Simulation summary

RPBE run on MnP-type NiSi (Pnma), at 6 GPa finished: mean density of states in a window of roughly ±0.2 eV centred on EF = 0.242 states/eV per atom
PBE run on TiMo₂ (#69), +1% uniaxial strain along [010] finished: distance from Ti to its farthest first-shell neighbor = 2.792 Å, average lateral strain = -0.302 %
PBEsol run on LaSO (Cmce), -0.75% uniaxial strain along [100] finished: strain energy = 0.375 meV atom⁻¹, uniaxial tensile stress (negative in compression) = -0.845 GPa
PBEsol run on BaSrZr2O6 (Fm-3m) finished: volume = 14 Å^3/atom
PBE run on Ti2HgCd (Fm-3m) finished: lowest ω_opt(Γ) (< 0 if imaginary) = 105.4 cm^-1
PBE+D3 run on B₈N₆PAs (#25), at 4.5 GPa finished: calculated Eg = 0.0 eV
EAM (force field) run on Co (#225), -1.5% uniaxial strain along [110] finished: strain energy = 2.028 meV atom⁻¹, uniaxial tensile stress (negative in compression) = -3.971 GPa
PBEsol run on CuSn₄ (#68) finished: lowest ω_opt(Γ) (< 0 if imaginary) = 35.13 cm^-1
PBE+U run on La₂YCu₃O₆ (#12) finished: volume = 18 Å^3/atom
rev-vdW-DF2 run on WS₂, sheet, +2% biaxial strain in its plane finished: strain energy = 11.88 meV atom⁻¹, mean in-plane stress (σxx + σyy)/2 (negative in compression) = 2.979 N/m
r2SCAN run on YIn₄N₅ (#139) (remark: without LO-TO splitting) finished: top zone-centre optical mode = 583 cm^-1
PBEsol run on CuPd5P2As2 (Fmm2), -2.4% biaxial strain in the (010) plane finished: cell parameter a = 7.499 Å, unit-cell parameter b = 8.473 Å, lattice constant c = 10.73 Å, ρ_calc = 7.867 g cm⁻³, ⟨dNN⟩ = 2.347 Å, minimum first-shell coordination distance d_min of Cu = 2.325 Å
PBE run on cubic CdTe, -1% biaxial strain in the (111) plane finished: lowest ω_opt(Γ) (< 0 if imaginary) = 133.3 cm^-1
LDA run on K2SnGeCl6 (Pm), +1.5% biaxial strain in the (100) plane finished: calculated Eg = 3.0 eV
PBE run on IrCu (#187) finished: volume = 14 Å^3/atom
PBE run on Al₃PAs₂ (#119) finished: lowest ω_opt(Γ) (< 0 if imaginary) = 92.43 cm^-1, average electronic part of the relative permittivity = 9.065, mean long-wavelength refractive index = 3.011